First-principles data

According to r²SCAN, Li3VS4 (I-42m) has a formation enthalpy of -1.24 eV atom⁻¹.
At the r²SCAN level, Ge1 Ni1 Zn1 (P4/mbm) shows a volume per atom of 14.2 Å^3/atom.
At the LAK level, Cs2 Na1 P1 (P6₃/mmc) shows a density ρ of 3.37 g/cm^3.
At the r²SCAN level, RbMgI₃ (rubidium magnesium iodide) (Pm3̄m) shows a volume per atom of 39.7 Å^3/atom.
According to r²SCAN, As3 Ba3 Cu1 Rh2 (P6̄2m) has a volume per atom of 25.3 Å^3/atom.
At the r2SCAN+U level, F6 Fe1 Li1 Rb2 (P4/mmm) shows a total magnetic moment per atom of 0.00 μ_B/atom.
At the r2SCAN+U level, Co1 Ni1 O6 Pt2 (Cmmm) shows a largest site-resolved magnetic moment of 2.63 Bohr magnetons, a spontaneous magnetization of 0.00 T and a lowest energy among non-FM spin configurations, referenced to FM of -4 meV per magnetic atom.
According to HSEsol, Au1 K2 Sb1 (Cmcm) has a theoretical direct gap Eg^dir of 1.50 eV, a theoretical E_gap with SO coupling of 1.30 eV, a density ρ of 4.98 g/cm^3 and a decomposition energy ΔEd (compound minus competing phases) of -40 meV atom⁻¹.